Si(111), with one H on each top Si atom, reaction Si-H* + MgCp2 → Si-Mg(C5H5)* + CpH (ligand exchange on a hydrogen-ended surface), 1.15 nm² cell / transition-state theory on rev-vdW-DF2//r2SCAN+rVV10 (remark: not checked against measurements) / common logarithm of the rate coefficient in s⁻¹ for reaction from the adsorbed state at T = 100 °C: -5.0 / common logarithm of the rate coefficient in s⁻¹ for reaction from the adsorbed state at T = 200 °C: -1.2 / common logarithm of the rate coefficient in s⁻¹ for reaction from the adsorbed state at T = 300 °C: 1.3 / common logarithm of the rate coefficient in s⁻¹ for reaction from the adsorbed state at T = 400 °C: 3.0